a free-standing (110) slab of monoclinic (P21/c) HfO₂ with 8 cation layers (under +1.5% biaxial strain, clean surfaces) was studied in one-shot HSE06 on r2SCAN+rVV10 orbitals and geometries (remark: not checked against measurements; the k-mesh can miss a band edge), where its electron affinity (from the bulk band edge, mean of both faces) equals 1.16 eV.